First-principles data

Compound & Space group & System & Theory & Remark & Result \\
\hline
4H-carborundum & - & Li$_{\mathrm{i}}$ diffusion, singly positive & DFT-HSE06 & this method missed its lab check & migration barrier in the (0 0 1) plane 1.99 eV \\
β-trisilicon tetranitride & - & In$_{\mathrm{i}}$ diffusion, singly positive & RPA+ on HSE06's orbitals & this method missed its lab check & [0 0 1] migration barrier 0.04 eV \\
zincblende zinc monosulfide & - & Ag$_{\mathrm{i}}$ diffusion, singly positive & DFT-HSE06 & - & 3D migration barrier 0.29 eV \\
Zr5CSb3 & P63/mcm & Zr migration by the vacancy mechanism, path: the easiest & r²SCAN on a learned potential's paths & - & E$_{m}$ 2.53 eV \\